Calculated properties

Si dangling bond (backed by three O) with Sb in place of the Si near the interface of SiO2 on Si0.5Ge0.5(001) strained to Si, distance from interface 2 into the amorphous SiO₂: 3.2 Å by HSE06 (remark: one site in one model; not checked against measurements) → passivation reaction energy (negative if exothermic) exchanging atoms with rhombohedral Sb and Si (Fermi level at mid-gap of Si0.5Ge0.5) 1.46 eV